Compound & Space group & System & Method & Remark & Result \\
\hline
substitutional chlorine impurity (Cl_O) in amorphous InGaZnO4 prepared by melt quenching at 270 K/ps & - & at an O site originally bonded to Ga at 1.82 Å, In at 2.14 Å, In at 2.32 Å, Fermi level at the conduction band minimum, against ½Cl2 and ½O2 & HSE & a learned potential made the glass; not checked against measurements; one site in one model; includes a lasting rearrangement of the glass & ΔE_f (charge +1) 1.49 eV; ΔE_f (charge -1) 2.42 eV \\
amorphous SiO2 with 4.1 OH per nm² & - & reaction O-H* + SiH3Me → O-SiH2Me* + H2 (first ligand exchange), 1.45 nm² cell & r2SCAN+rVV10 & one patch of a glass that a learned potential made; charges from the smooth valence density & effective Bader charge at the TS geometry of the Si atom taking part in the reaction 2.77 e \\
amorphous Al2O3 with 7.2 OH per nm² & - & HfCl4 adsorbed on a full inhibitor layer of aniline (bound by aniline + OH* → C6H6N* + H2O; 4.5 per nm²), 1.11 nm² cell & optB88-vdW//r2SCAN+rVV10 & not checked against measurements; one patch of a glass that a learned potential made; the slab has a lower form & energy change on adsorption of the intact molecule (negative if bound) -0.46 eV \\
t-Hf0.5Zr0.5O2 (110) slab in vacuum (P42/nmc, 6 cation layers) & - & indexed on a 3.6 × 3.6 × 5.2 Å cell, Hf and Zr in alternate planes, with 4 H2O taken up on each face per 26 Å² cell & r2SCAN+rVV10 & the same calculation in HSE06 missed its lab check; some molecules are loosely bound and turn easily; sensitive to the arrangement of H; the k-mesh can miss a band edge & ionisation energy from the bulk band edge (mean of both faces) 6.71 eV \\
h-BN-like GaN with 12.5% Hf and 4.17% compensating vacancies on the cation sublattice, constrained to be planar & - & stress-free, one quasi-random Ga40Hf6N48 cell & GGA-PBEsol & not checked against measurements & energy relative to the wurtzite phase 287.6 meV per formula unit \\
Br2 on hydroxylated anatase TiO2(001) with 4.7 terminal OH per nm² & - & coverage 0.78 per nm², intact & ωB97M-V//r2SCAN+rVV10 & not checked against measurements; the real surface's reconstruction is left out & adsorption energy (negative if bound) -0.28 eV \\
TiN(100) (bare) versus OH-terminated a-SiO2 at 4.1 per nm² & - & initial uptake of (2,4-dimethylpentadienyl)(ethylcyclopentadienyl)ruthenium after the inhibitor butanethiol (100 Pa; a full layer wherever it stays), precursor at 10 Pa & transition-state theory on r2SCAN+rVV10 (no better than guessing on published processes) & this method missed its lab check on sticking probabilities; first steps on ideal surfaces, not a film's selectivity; one patch of a glass that a learned potential made; the slab has a lower form; this approach missed its lab check on selectivity; uptake on SiO2 is rough; uptake on TiN(100) is rough & decades of uptake selectivity, TiN(100) over SiO2, at 250 °C -69.0; decades of uptake selectivity, TiN(100) over SiO2, at 350 °C -58.9 \\
the aqueous reaction HF + Hf(OH)3(OHf(OH)3) → HfF(OH)3 + Hf(OH)4 & - & undissociated molecules at 1 mol/L in pure water, no explicit solvent & ωB97M-V/SMD//B3LYP-D4 & checked against only a few measurements; the continuum hydrates HF too weakly & reaction Gibbs energy Δ_rG at 25 °C -49.7 kJ mol⁻¹; reaction energy (electronic, no ZPE or thermal corrections) -29.5 kJ mol⁻¹ \\
amorphous InGaZnO_x (In/Ga/Zn molar ratio 2/1/1) & - & In atom (bonded to 5 O at 2.05 to 2.48 Å), defect-free, quenched sample 4 & r2SCAN with semicore states & such values missed their lab check, which had only other elements; a learned potential made the glass & ¹¹⁵In C_Q -324 MHz \\
Si-N cleavage reaction in the SiN_x wet etch by aqueous HF (model cluster Si(OH)F2-NHSiH3) & - & 3 further explicit waters, etchant at 1 mol/L, associative path & LC-ωPBE-D3(BJ)/SMD//B3LYP-D4 & this method missed its lab check; no saddle was found, so a constrained structure stands in for it & Gibbs energy ΔG of the Si–N bond-breaking transition state TS3 at 25 °C referenced to infinitely separated reactants 0.9 kJ mol⁻¹ \\
a shorted capacitor of wurtzite Al0.67Sc0.33N (0001) between Ti-ended TiN(111) electrodes & - & 8 cation planes thick, ordered alloy with zigzag chains of the rarer cation, rock-salt TiN strained to fit the film, abrupt single-domain model, with 1 N added for each outermost cation at its top interface, polarized toward the top interface & RPBE on r2SCAN+rVV10 geometries & the same calculation in HSE06 missed its lab check; the electrode is strained by up to 5.6% & electron Schottky barrier height with polarization pointing away from the interface 0.56 eV; electron injection barrier at the electrode to which the polarization points 1.83 eV; hole barrier height for polarization directed away from the interface 2.47 eV; Φ_p (P pointing toward the interface) 1.20 eV \\
aqueous conversion of [Ag(NH2OH)2(H2O)2]⁺ (seesaw, singlet, ligand bound by 2 amine N, protonated at O on N ×2) to [Ag(NH2OH)2]⁺ (linear, singlet, ligand bound by 2 amine N, protonated at O on N ×2) & - & balanced by liquid water; ligand, in any protonation state: hydroxylamine & ωB97M-V/SMD//B3LYP-D4 with 12 explicit outer waters and a learned potential's vibrations & not checked against measurements; unsure by about 10 kJ/mol & standard-state Gibbs free energy change (25 °C) 6.0 kJ mol⁻¹ \\
Lu3Cu4Si4 & Immm, #71 & r2SCAN structure, axes a < b < c & HSE06 + Boltzmann transport with a constant relaxation time & the same calculation in r2SCAN missed its lab check on Hall coefficients for a constant mean free path; a component's sign depends on the scattering that is assumed; so anisotropic that a polycrystal's value can lie far from the mean & ordinary Hall effect (OHE) coefficient in a weak a-axis magnetic field at 295 K (negative for electrons) 5.55 ×10⁻¹⁰ m³/C; low-field Hall coefficient R_0 for H ∥ b at T = 295 K -0.055 ×10⁻¹⁰ m³/C; ordinary Hall resistivity per unit field ρ_H/B at 295 K for weak B along c (negative for electron-like conduction) 9.38 ×10⁻¹⁰ m³/C; direction-averaged ordinary low-field Hall coefficient R_H at 295 K (negative for electrons) 4.96 ×10⁻¹⁰ m³/C \\
AlCl* + * → Al* + Cl* on Ni(111), with * a surface site & - & - & harmonic transition-state theory on rev-vdW-DF2 & this method missed its lab check on barriers & log10 of the forward rate constant in s⁻¹ at 200 °C 3.5; log10 of the forward rate constant in s⁻¹ at 300 °C 5.1; log10 of the forward rate constant in s⁻¹ at 400 °C 6.2; log10 of the site-normalized backward rate constant in s⁻¹ at unit coverages, 300 °C 10.4; log10 of the probability of reaction per surface impingement from the gas at 300 °C 0.0 \\
SiIOC(CH3)(CHC(CH3)(O))(ads) on IrSi(011) with Si surface termination (axis convention b < a < c) & - & - & rev-vdW-DF2 & - & net Bader charge of the adsorbate -0.62 e; ΔΦ upon adsorption (1 adsorbate per 1.57 nm²) -0.21 eV; highest unscaled harmonic adsorbate frequency ω_max 3061 cm⁻¹ \\
amorphous InGaZnO_x (In/Ga/Zn molar ratio 4/2/3) & - & In atom (neighbours O at 2.02, 2.06, 2.07 and 2.19 Å; nearest metal In at 3.14 Å; 4.83 Å from the defect) at an O vacancy (charge +1; the missing O was bonded to 1 In, 1 Ga and 1 Zn; nearest metals In at 1.5 Å, Zn at 2.1 Å, Zn at 2.8 Å, Ga at 3.2 Å and Ga at 3.4 Å) & HSE06 on r2SCAN geometries & a learned potential made the glass; this form is never the stable one in HSE06 & s contribution to the local spin moment in the PAW sphere 0.004 electrons; p-orbital spin population in the atom's PAW sphere 0.003 electrons; d spin density integrated over the atom's PAW sphere 0.001 electrons \\
Cd-doped polar orthorhombic Hf0.5Zr0.5O2 (Pca2₁) with Cd on 6.25% of cation sites and charge-compensating vacancies on 3.12% of O sites & - & stress-free, one quasi-random Hf15Zr15Cd2O62 cell, single domain, axis 1 the long one and 3 along the polarization as counted from fluorite & DFT-LDA & not checked against measurements & elastic stiffness C44 78 GPa; elastic stiffness C55 81 GPa; elastic stiffness C66 112 GPa \\
Ru & P6_3/mmc, #194 & [-12-10]-oriented step edge, as found on vicinal surfaces inclined toward (0001), on the (10-11) face, unreconstructed, terrace ending in a close pair of planes, one layer high, from the vicinal (10-12) surface with terraces 6.0 Å wide, lowest-energy edge termination in PBEsol, whose least coordinated atom is Ru with 7 neighbours & GGA-PBEsol & - & drop in ledge energy per repeat length on geometry optimization 65 meV; number of extra broken bonds per step period relative to the terraces (3.15 Å cutoff) 1.38; translational period parallel to the ledge 2.69 Å; step height 2.04 Å \\
gaseous Ir(PF3) & - & name: (trifluorophosphine)iridium & ωB97M-V//ωB97X-D3(BJ) & - & E(cation//cation) − E(cation//neutral) -0.30 eV \\
amorphous In-Ga-Zn oxide (In:Ga:Zn = 3:1:2) & - & In atom (with a share of the trapped electrons; neighbours O at 2.24, 2.24, 2.26, 2.26 and 2.30 Å; nearest metal In at 3.07 Å; 1.87 Å from the defect) at an O vacancy (charge 0; the missing O was bonded to 3 In; nearest metals In at 1.3 Å, In at 1.9 Å, In at 2.6 Å, In at 3.6 Å and Zn at 3.8 Å) & r²SCAN & a learned potential made the glass & defect-induced increase in the s-electron population of the atom's sphere 0.07 \\
Mo(110) with Mn on 1/4 of the lattice sites of the first layer & - & - & GGA-PBEsol & the added element's arrangement is assumed & mean d-band energy of surface-layer Mn relative to the Fermi energy -0.44 eV; mean d-band energy of surface-layer Mo relative to the Fermi energy -0.19 eV \\
amorphous HfO2 on amorphous InGa3Zn2O8 & - & Ga atom (bonded to 4 O at 1.83 to 1.95 Å; 2.5 Å from the defect's centre; 5.1 Å into the amorphous InGa3Zn2O8 from the interface) at an O vacancy (charge 0; 4.1 Å into the amorphous InGa3Zn2O8 from the interface) in a stack & r2SCAN ΔSCF on HSE06 geometries & atoms' shifts narrowly missed their lab check; one small model of the interface; includes a wider rearrangement of the stack & Ga 2p binding energy shift relative to the average inside the defect-free amorphous InGa3Zn2O8 0.24 eV \\
monoclinic HfO2 & P2_1/c, #14 & Si–vacancy defect pair (SiHf–VHf), charge -3, spin 1/2, about C1 symmetry, nucleus: Hf with 7 O at 2.03 to 2.23 Å, 2.11 Å from the atom with the most spin & HSE & - & net spin within the atom's Voronoi cell -0.014 electrons; atomic s spin population ρ_s (PAW sphere) -0.001 electrons; p-orbital spin population in the atom's PAW sphere -0.001 electrons; d-projected spin magnetization within the atom's PAW sphere -0.014 electrons \\
gas-phase dissociative electron attachment e⁻ + AlMe3(NHMe2) → AlMe2(NHMe2)⁻ + CH3 & - & - & PBE0-D3(BJ)//ωB97X-D3(BJ) & not checked against measurements & 0 K thermochemical threshold energy 3.39 eV \\